Computed values

C12H8MoN2O4Zn (space group P21/m) / r²SCAN+rVV10 shifted to the HSE06 gap / optical absorption edge at 1 μm⁻¹ (direct transitions only): 3.57 eV / computed blueshift of the absorption onset from the bandgap: 0.09 eV / optical absorption edge at 10 μm⁻¹ (direct transitions only): 3.74 eV / absorption coefficient at 589 nm from direct transitions: 0.00 per μm / ideal PCE at 0.5 μm absorber thickness (direct transitions only): 1.0 %